ligand redistribution HfH3Cl(g) + SiH4(g) → HfH4(g) + SiH3Cl(g) by ωB97X-D3(BJ) -> new Hf–H bond length in the first product 1.85 Å, Mayer bond index for the Hf-H bond formed in the first product 0.96, q_Hf (Hirshfeld, product 1) 0.76 e, new Si–Cl bond length in the second product 2.05 Å, Si-Cl Mayer BO (bond formed, product 2) 1.13, Hirshfeld atomic charge of Si in the second reaction product 0.34 e